{"compound": "AgClO2Sr2", "space_group": "R-3m", "method": "r²SCAN", "hole effective mass mh* in the (001) plane [m_e]": 4.9}
{"compound": "Ag2LaO6Te", "space_group": "P2_1/c", "method": "r²SCAN", "ΔEf [eV per atom]": -1.4}
{"compound": "GdMoO4Cl", "space_group": "C2/m", "method": "r²SCAN", "elastic shear modulus [GPa]": 21.0, "Young's modulus E [GPa]": 57.5, "ν": 0.37, "density ρ [g/cm3]": 4.70, "bulk modulus [GPa]": 74.7, "universal elastic anisotropy index": 6.5}
{"compound": "CuRuY2", "space_group": "P4/mmm", "method": "r²SCAN", "occupation n_4d per Y atom": 2.1, "occupied Y 4d band centre relative to EF [eV]": -2.11, "occupation n_4d per Ru atom": 7.5, "occupied Ru 4d band centre relative to EF [eV]": -1.87, "occupation n_3d per Cu atom": 9.7, "occupied Cu 3d band centre relative to EF [eV]": -3.16}